With r2SCAN+rVV10, we obtain for the reaction Y-O + HBr → Y-Br + H-O of one molecule with one Y-O bond in amorphous phase of Y<sub>2</sub>O<sub>3</sub> (d(Y–O) = 2.45 Å, chosen as typical, attacked YO_7 site, leaving O coordinated by 4 Y (88°, 91°, 141° to the bond), clean host, no molecule yet) (remark: a learned potential made the glass) a partial charge of the attacked yttrium from Bader analysis of 2.19 e and a net atomic charge of the leaving O from Bader analysis of -1.46 e.